Computed values

When the (11-20) surface of Sc2N in R-3m (6.4 Å film) is calculated with PBEsol, the electronic DOS in a window of about ±0.2 eV centered on the Fermi energy is 1.043 states/eV per atom. We ran r2SCAN on tetragonal CrMn₂Ga (110) in P4/mmm, tetragonal (6.0 Å film) (remark: doubtful) and found that its electronic DOS in a window of about ±0.2 eV centered on the Fermi energy is 0.584 states/eV per atom, its spin polarisation of the electronic states near the Fermi level is -1.41 % and its largest single-site spin moment (m_max) is 4.073 μ_B. When tetragonal MgLa₂P₂ (101) in P4/mbm, tetragonal (10.6 Å film) is calculated with optB86b-vdW, the electronic DOS in a window of about ±0.2 eV centered on the Fermi energy is 0.399 states/eV per atom. We ran PBEsol on monoclinic Ti₂NbPd₈ (100) in C2/m, monoclinic (13.2 Å film) and found that its electronic DOS in a window of about ±0.2 eV centered on the Fermi energy is 0.676 states/eV per atom. We ran mBEEF on a (010) film of NbPd2 (about 10 Å thick, with Pt for the outermost Pd) and found that its electronic DOS in a window of about ±0.2 eV centered on the Fermi energy is 0.866 states/eV per atom. We ran PBEsol on the (110) surface of Ti2FeIr in Fm-3m (8.5 Å film) and found that its electronic DOS in a window of about ±0.2 eV centered on the Fermi energy is 0.600 states/eV per atom and its largest single-site spin moment (m_max) is 0.000 μ_B. When monoclinic Nb₂Se (100) in C2/m, monoclinic (20.8 Å film) is calculated with PBEsol, the electronic DOS in a window of about ±0.2 eV centered on the Fermi energy is 0.575 states/eV per atom. We ran r2SCAN on orthorhombic Mg₂Pt₃Al (010) in Cmmm, orthorhombic (12.3 Å film) and found that its electronic DOS in a window of about ±0.2 eV centered on the Fermi energy is 0.349 states/eV per atom. When Ru (10-11) (10.2 Å film) is calculated with MS-B86bl, the electronic DOS in a window of about ±0.2 eV centered on the Fermi energy is 1.024 states/eV per atom. We ran HISS on a (110) surface slab of BaPdGa (about 10 Å thick (on the ordered crystal's own axes)) and found that its electronic DOS in a window of about ±0.2 eV centered on the Fermi energy is 0.524 states/eV per atom. When a (100) surface slab of Pd₄Au₅ (about 8 Å thick ({110} on the underlying cubic axes), with Cu for the outermost Au) is calculated with HSE06, the electronic DOS in a window of about ±0.2 eV centered on the Fermi energy is 0.363 states/eV per atom. We ran vdW-DF-cx on cubic BaMg₃ (110) in Fm-3m, cubic (16.5 Å film) and found that its electronic DOS in a window of about ±0.2 eV centered on the Fermi energy is 0.726 states/eV per atom. When hexagonal CaZnPb in P6₃mc, hexagonal is calculated with PBEsol, the electronic DOS in a window of about ±0.2 eV centered on the Fermi energy is 0.141 states/eV per atom. When tetragonal Ta₃Al₂ (101) in P4/mbm, tetragonal (10.8 Å film) is calculated with vdW-DF3-opt2, the electronic DOS in a window of about ±0.2 eV centered on the Fermi energy is 0.545 states/eV per atom. We ran r2SCAN on the (100) surface of Ca2Pd2Bi in C2/c (19.4 Å film) and found that its electronic DOS in a window of about ±0.2 eV centered on the Fermi energy is 0.301 states/eV per atom. We ran HSE06 on orthorhombic FeCo₃Ge (001) in Cmcm, orthorhombic (5.9 Å film) and found that its electronic DOS in a window of about ±0.2 eV centered on the Fermi energy is 0.215 states/eV per atom, its spin polarisation of the electronic states near the Fermi level is 10.96 % and its largest single-site spin moment (m_max) is 3.372 μ_B.